Simulation summary

fourth transition state in the aqueous cleavage of the Si-O bond of SiF3-OSi(OH)3 (a cluster model of SiO2) by water, 3 further explicit waters, in pure water, associative path; at this point: Si-O breaks by ωB97M-V/SMD//B3LYP-D4 → bond order (Wiberg) of the Si–O linkage to the departing fragment 0.23, IAO atomic charge at the Si centre 2.06 e, IAO charge on the leaving O -0.88 e
second intermediate in the aqueous cleavage of the Si-O bond of Si(CH2NH2)(OH)2-OSiH3 (a cluster model of a low-k film or a silane's monolayer) by HF with H3O⁺, 3 further explicit waters, etchant at 1 mol/L, its parts already together, associative path; at this point: adduct by ωB97M-V/SMD//B3LYP-D4 → bond order (Wiberg) of the Si–O linkage to the departing fragment 0.32, IAO atomic charge at the Si centre 1.84 e, IAO charge on the leaving O -0.86 e, WBI(Si–F, new bond) 0.52
intermediate in the aqueous cleavage of the Si-O bond of Si(OCH3)2(CH=CH2)-OCH3 by OH⁻, 3 further explicit waters, etchant at 1 mol/L, associative path; at this point: adduct by ωB97M-V/SMD//B3LYP-D4 → bond order (Wiberg) of the Si–O linkage to the departing fragment 0.51, IAO atomic charge at the Si centre 1.73 e, IAO charge on the leaving O -0.74 e
second transition state in the aqueous cleavage of the Si-O bond of SiF3-OSi(NH2)3 (a cluster model of silicon oxynitride) by water, 3 further explicit waters, in pure water, associative path; at this point: 2 H transfers by ωB97M-V/SMD//B3LYP-D4 → bond order (Wiberg) of the Si–O linkage to the departing fragment 0.69, IAO atomic charge at the Si centre 2.02 e, IAO charge on the leaving O -1.01 e
second transition state in the aqueous cleavage of the Si-O bond of Si(OH)3-OCH3 (a cluster model of deposited SiO2) by acid hydrolysis with H3O⁺, 3 further explicit waters, etchant at 1 mol/L, associative path; at this point: Si-O breaks and H transfer by ωB97M-V/SMD//B3LYP-D4 → bond order (Wiberg) of the Si–O linkage to the departing fragment 0.30, IAO atomic charge at the Si centre 1.90 e, IAO charge on the leaving O -0.57 e
first intermediate in the aqueous cleavage of the Si-O bond of SiF3-OSi(CH3)3 (a cluster model of a silylated oxide or low-k film) by water, 3 further explicit waters, in pure water, associative path; at this point: adduct by ωB97M-V/SMD//B3LYP-D4 → bond order (Wiberg) of the Si–O linkage to the departing fragment 0.64, IAO atomic charge at the Si centre 1.96 e, IAO charge on the leaving O -1.03 e
fifth transition state in the aqueous cleavage of the Si-O bond of Si(NH2)2(OH)-OSiH3 (a cluster model of silicon oxynitride) by water (helped by H3PO4), 3 further explicit waters, etchant at 1 mol/L, associative path; at this point: Si-O breaks by ωB97M-V/SMD//B3LYP-D4 → bond order (Wiberg) of the Si–O linkage to the departing fragment 0.66, IAO atomic charge at the Si centre 1.84 e, IAO charge on the leaving O -1.02 e
fourth transition state in the aqueous cleavage of the Si-O bond of SiF3-OAs(OH)2 (a cluster model of arsenic-doped oxide) by HF, 3 further explicit waters, etchant at 1 mol/L, associative path; at this point: H transfer by ωB97M-V/SMD//B3LYP-D4 → bond order (Wiberg) of the Si–O linkage to the departing fragment 0.36, IAO atomic charge at the Si centre 1.99 e, IAO charge on the leaving O -0.76 e
first saddle point on the reaction path for Si–O bond rupture by H2SO4 in water-solvated Si(OSiH3)2F-OSiH3 (cluster model for SiO2), 3 further explicit waters, etchant at 1 mol/L, its parts already together, associative path; at this point: Si-O forms by ωB97M-V/SMD//B3LYP-D4 → bond order (Wiberg) of the Si–O linkage to the departing fragment 0.70, IAO atomic charge at the Si centre 1.93 e, IAO charge on the leaving O -1.00 e, Si-O Wiberg bond order (forming bond) 0.24
second transition state for Si–O bond breaking in SiO2 wet etching by aqueous F⁻ (cluster model Si(OSiH3)(OH)2-OSiH3), 3 further explicit waters, etchant at 1 mol/L, associative path; at this point: Si-O breaks by ωB97M-V/SMD//B3LYP-D4 → bond order (Wiberg) of the Si–O linkage to the departing fragment 0.18, IAO atomic charge at the Si centre 1.94 e, IAO charge on the leaving O -1.03 e
aqueous Si(CH2NH2)(OH)2-OSiH3, before any attack on the bond shown by the dash, its lowest tautomer has a proton moved by ωB97M-V/SMD//B3LYP-D4 → bond order (Wiberg) of the Si–O linkage to the departing fragment 0.64, IAO atomic charge at the Si centre 1.78 e, IAO charge on the leaving O -1.04 e, HOMO level -9.810 eV, E(LUMO) (may correspond to a diffuse state) 0.819 eV
second intermediate in the aqueous cleavage of the Si-O bond of SiF2-O in the ring SiF2O(SiH2O)4 (a cluster model of SiO2) by acid hydrolysis with H3O⁺, 3 further explicit waters, etchant at 1 mol/L, associative path; at this point: adduct by ωB97M-V/SMD//B3LYP-D4 → bond order (Wiberg) of the Si–O linkage to the departing fragment 0.43, IAO atomic charge at the Si centre 2.00 e, IAO charge on the leaving O -0.86 e
second transition state in the aqueous cleavage of the Si-O bond of SiF3-OSO2OH (a cluster model of SiO2 in sulfuric acid) by HF with H3O⁺, 3 further explicit waters, etchant at 1 mol/L, its parts already together, associative path; at this point: Si-O breaks by ωB97M-V/SMD//B3LYP-D4 → bond order (Wiberg) of the Si–O linkage to the departing fragment 0.23, IAO atomic charge at the Si centre 2.13 e, IAO charge on the leaving O -0.94 e
second transition state for Si–O bond cleavage in Si(OH)3-OSi(OH)F2 (SiO2 cluster model) by HF in aqueous solution, 3 further explicit waters, etchant at 1 mol/L, associative path; at this point: Si-O breaks and H transfer by ωB97M-V/SMD//B3LYP-D4 → bond order (Wiberg) of the Si–O linkage to the departing fragment 0.24, IAO atomic charge at the Si centre 1.96 e, IAO charge on the leaving O -0.89 e
intermediate in the aqueous cleavage of the Si-O bond of Si(CH2SiH3)(OH)2-OSiH3 (a cluster model of a low-k film or a silane's monolayer) by F⁻, 3 further explicit waters, etchant at 1 mol/L, associative path; at this point: adduct by ωB97M-V/SMD//B3LYP-D4 → bond order (Wiberg) of the Si–O linkage to the departing fragment 0.54, IAO atomic charge at the Si centre 1.80 e, IAO charge on the leaving O -1.05 e, WBI(Si–F, new bond) 0.43
third intermediate in the aqueous cleavage of the Si-O bond of Si(NHSiH3)2(OH)-OSiH3 (a cluster model of silicon oxynitride) by HF with H3O⁺, 3 further explicit waters, etchant at 1 mol/L, its parts already together, associative path; at this point: adduct by ωB97M-V/SMD//B3LYP-D4 → bond order (Wiberg) of the Si–O linkage to the departing fragment 0.60, IAO atomic charge at the Si centre 1.83 e, IAO charge on the leaving O -1.03 e, WBI(Si–F, new bond) 0.51
second transition state in the aqueous cleavage of the Si-O bond of Si(NHSiH3)2(OH)-OSiH3 (a cluster model of silicon oxynitride) by water (helped by H3PO4), 3 further explicit waters, etchant at 1 mol/L, associative path; at this point: H transfer by ωB97M-V/SMD//B3LYP-D4 → bond order (Wiberg) of the Si–O linkage to the departing fragment 0.67, IAO atomic charge at the Si centre 1.80 e, IAO charge on the leaving O -1.01 e
second activated complex formed as water breaks the Si–O bond of Si(OH)3-OSiH3 (a cluster mimicking SiO2) in an aqueous medium, 6 further explicit waters, in pure water, associative path; at this point: H transfer by ωB97M-V/SMD//B3LYP-D4 → bond order (Wiberg) of the Si–O linkage to the departing fragment 0.42, IAO atomic charge at the Si centre 1.86 e, IAO charge on the leaving O -0.91 e
first transition state in the aqueous cleavage of the Si-O bond of Si(OH)-O at a corner of the cube Si8O12, whose other corners bear H (a cluster model of SiO2) by OH⁻, 3 further explicit waters, etchant at 1 mol/L, associative path; at this point: Si-O forms and H transfer by ωB97M-V/SMD//B3LYP-D4 → bond order (Wiberg) of the Si–O linkage to the departing fragment 0.69, IAO atomic charge at the Si centre 1.91 e, IAO charge on the leaving O -1.00 e, Si-O Wiberg bond order (forming bond) 0.19
first intermediate in the aqueous cleavage of the Si-O bond of SiF3-OSi(OH)3 (a cluster model of SiO2) by water (helped by H2PO4⁻), 3 further explicit waters, etchant at 1 mol/L, associative path; at this point: adduct by ωB97M-V/SMD//B3LYP-D4 → bond order (Wiberg) of the Si–O linkage to the departing fragment 0.70, IAO atomic charge at the Si centre 2.04 e, IAO charge on the leaving O -1.03 e
fourth transition state in the aqueous cleavage of the Si-O bond of SiF3-OSi(OSiH3)3 (a cluster model of SiO2) by HF, 3 further explicit waters, etchant at 1 mol/L, associative path; at this point: Si-O breaks and H transfer by ωB97M-V/SMD//B3LYP-D4 → bond order (Wiberg) of the Si–O linkage to the departing fragment 0.04, IAO atomic charge at the Si centre 2.07 e, IAO charge on the leaving O -0.90 e
first transition state in the aqueous cleavage of the Si-O bond of Si(NH2)(OH)2-OSiH3 (a cluster model of silicon oxynitride) by HF with H3O⁺, 3 further explicit waters, etchant at 1 mol/L, its parts already together, associative path; at this point: Si-F forms by ωB97M-V/SMD//B3LYP-D4 → bond order (Wiberg) of the Si–O linkage to the departing fragment 0.77, IAO atomic charge at the Si centre 1.93 e, IAO charge on the leaving O -1.01 e, Si-F Wiberg bond order (forming bond) 0.12
second intermediate in the aqueous cleavage of the Si-O bond of Si(OH)3-OAs(OH)2 (a cluster model of arsenic-doped oxide) by HF with H3O⁺, 3 further explicit waters, etchant at 1 mol/L, its parts already together, associative path; at this point: adduct by ωB97M-V/SMD//B3LYP-D4 → bond order (Wiberg) of the Si–O linkage to the departing fragment 0.53, IAO atomic charge at the Si centre 1.90 e, IAO charge on the leaving O -0.91 e, WBI(Si–F, new bond) 0.49
the fourth transition state in the aqueous cleavage of the Si-O bond of Si(CH3)(OH)2-OSi(OH)3 (a cluster model of a low-k organosilicate) by HF with H3O⁺, 3 further explicit waters, etchant at 1 mol/L, its parts already together, associative path; at this point: Si-O breaks by ωB97M-V/SMD//B3LYP-D4 → bond order (Wiberg) of the Si–O linkage to the departing fragment 0.20, IAO atomic charge at the Si centre 1.86 e, IAO charge on the leaving O -0.88 e
first intermediate in the aqueous cleavage of the Si-O bond of Si(OH)-O at a corner of the prism Si6O9, on the edge between its two triangles, whose other corners bear H (a cluster model of SiO2) by water (helped by H3PO4), 3 further explicit waters, etchant at 1 mol/L, associative path; at this point: adduct by ωB97M-V/SMD//B3LYP-D4 → bond order (Wiberg) of the Si–O linkage to the departing fragment 0.66, IAO atomic charge at the Si centre 1.87 e, IAO charge on the leaving O -1.00 e
first transition state in the aqueous cleavage of the Si-O bond of Si(OSi(OH)3)2F-OSi(OH)3 (a cluster model of SiO2) by H3PO4, 3 further explicit waters, etchant at 1 mol/L, associative path; at this point: Si-O forms by ωB97M-V/SMD//B3LYP-D4 → bond order (Wiberg) of the Si–O linkage to the departing fragment 0.73, IAO atomic charge at the Si centre 1.98 e, IAO charge on the leaving O -1.01 e, Si-O Wiberg bond order (forming bond) 0.19
the second transition state in the aqueous cleavage of the Si-O bond of Si(OH)2F-OSi(OH)3 (a cluster model of SiO2) by H3PO4 with H3O⁺, 3 further explicit waters, etchant at 1 mol/L, its parts already together, associative path; at this point: H transfer by ωB97M-V/SMD//B3LYP-D4 → bond order (Wiberg) of the Si–O linkage to the departing fragment 0.38, IAO atomic charge at the Si centre 1.94 e, IAO charge on the leaving O -0.91 e
third saddle point along the reaction path for Si–O bond rupture by HF in water-solvated Si(OSiH3)2(OH)-OH (cluster model for SiO2), 3 further explicit waters, etchant at 1 mol/L, associative path; at this point: Si-O breaks by ωB97M-V/SMD//B3LYP-D4 → bond order (Wiberg) of the Si–O linkage to the departing fragment 0.23, IAO atomic charge at the Si centre 1.95 e, IAO charge on the leaving O -0.73 e
transition state in the aqueous cleavage of the Si-O bond of Si(CH3)3-OSi(OH)3 (a cluster model of a silylated oxide or low-k film) by H2PO4⁻, 3 further explicit waters, etchant at 1 mol/L, direct path with no adduct; at this point: Si-O forms and Si-O breaks by ωB97M-V/SMD//B3LYP-D4 → bond order (Wiberg) of the Si–O linkage to the departing fragment 0.14, IAO atomic charge at the Si centre 1.52 e, IAO charge on the leaving O -1.08 e, Si-O Wiberg bond order (forming bond) 0.53
the first intermediate in the aqueous cleavage of the Si-O bond of SiF3-OSO2OH (a cluster model of SiO2 in sulfuric acid) by HF2⁻, 3 further explicit waters, etchant at 1 mol/L, associative path; at this point: adduct by ωB97M-V/SMD//B3LYP-D4 → bond order (Wiberg) of the Si–O linkage to the departing fragment 0.62, IAO atomic charge at the Si centre 2.06 e, IAO charge on the leaving O -0.95 e
second transition state in the aqueous cleavage of the Si-O bond of Si(OH)-O at a corner of the prism Si6O9, on the edge between its two triangles, whose other corners bear H (a cluster model of SiO2) by water (helped by H3PO4), 3 further explicit waters, etchant at 1 mol/L, associative path; at this point: 2 H transfers by ωB97M-V/SMD//B3LYP-D4 → bond order (Wiberg) of the Si–O linkage to the departing fragment 0.63, IAO atomic charge at the Si centre 1.87 e, IAO charge on the leaving O -1.00 e
the second intermediate in the aqueous cleavage of the Si-O bond of Si(OH)3-OGe(OH)3 (a cluster model of SiGe's oxide) by HF, 3 further explicit waters, etchant at 1 mol/L, associative path; at this point: adduct by ωB97M-V/SMD//B3LYP-D4 → bond order (Wiberg) of the Si–O linkage to the departing fragment 0.38, IAO atomic charge at the Si centre 1.93 e, IAO charge on the leaving O -0.81 e, WBI(Si–F, new bond) 0.53